TaW (Cmmm), (100) surface, 9.6 Å film
functional: PW91
remark: doubtful: it includes the strain energy of another functional's geometry
surface energy: 3.44 J/m²

LuNi$_2$B$_2$C(100) surface (I4/mmm), 3.4 Å thick
functional: PET-OMat-S (machine-learned potential)
surface energy: 2.06 J/m²

IrPd(110) surface (P4/mmm), 7.8 Å thick
functional: DFT (PBE)
surface energy: 2.09 J/m²

BaSrO$_2$(110) surface (P4/mmm), 8.2 Å thick
functional: WC
surface energy: 0.53 J/m²

TlPbI$_3$(110) surface (Cmcm), 8.7 Å thick
functional: DFT (PBEsol)
surface energy: 0.17 J/m²

CdZn$_4$Se$_5$(11$\bar{2}$0) surface (R3m), 8.1 Å thick
functional: DFT (PBE)
remark: doubtful: it includes the strain energy of another functional's geometry
surface energy: 0.26 J/m²

CuAl(110) surface (P4/mmm), 6.2 Å thick
functional: EAM (force field)
surface energy: 1.43 J/m²

rock-salt YS(001) surface, 8.3 Å thick
functional: DFT (PBE)
surface energy: 0.52 J/m²

Hf$_4$N$_3$(11$\bar{2}$0) surface (R3m), 4.8 Å thick
functional: MACE-MPA-0 (machine-learned potential)
surface energy: 2.09 J/m²

face-centered cubic Pd(111) surface, 20.1 Å thick
functional: optB86b-vdW
remark: doubtful: it includes the strain energy of another functional's geometry
surface energy: 1.75 J/m²
experiment: Pd (fcc, Fm-3m): mean surface energy = 2.1 J/m²

CuAl$_3$(010) surface (R$\bar{3}$m), 5.6 Å thick
functional: PET-OMat-S (machine-learned potential)
surface energy: 0.99 J/m²

LaNi$_2$Si(11$\bar{2}$0) surface (R$\bar{3}$m), 8.0 Å thick
functional: DFT (PBE)
remark: doubtful: it includes the strain energy of another functional's geometry
surface energy: 1.40 J/m²

In (I4/mmm), (001) surface, 9.1 Å film
functional: DFT (PBEsol)
remark: doubtful: the k-mesh, or the interpolation on it, may be too coarse
surface energy: 0.52 J/m²
experiment: In (I4/mmm): mean surface energy = 0.674 J/m² (high temperature, near melting point)

Zn3SSe2 (Cmc21), (100) surface, 5.9 Å film
functional: rSCAN
remark: doubtful: it includes the strain energy of another functional's geometry
surface energy: 0.43 J/m²

2H delafossite CuAlO$_2$(11$\bar{2}$0) surface, 4.3 Å thick
functional: SevenNet-l3i5 (machine-learned potential)
surface energy: 1.33 J/m²

Ni$_2$GeSi(100) surface (Pmn2$_1$), 10.2 Å thick
functional: DFT (PBEsol)
remark: doubtful: it includes the strain energy of another functional's geometry
surface energy: 1.84 J/m²